First-principles data

Task: estimate the SOGGA result for tetragonal ordered Mg0.75Zn0.25O in I-42m.
Answer: calculated minimum vertical band gap 2.619 eV

Task: estimate the HISS+SOC result for monoclinic BaSrH3I in C2/m (in the unit cell of BaSrH3Br).
Answer: calculated minimum vertical band gap 3.450 eV

Q: What does HSE06 give for SnHgS2 in P3m1 (+1% uniaxial strain along [11-20]) (remark: doubtful: two programs disagree under PBEsol)?
A: The calculated minimum vertical band gap is 1.031 eV.

Q: What does DD-RSH-CAM give for trigonal TlSiS3 in P-31m?
A: The calculated minimum vertical band gap is 1.996 eV.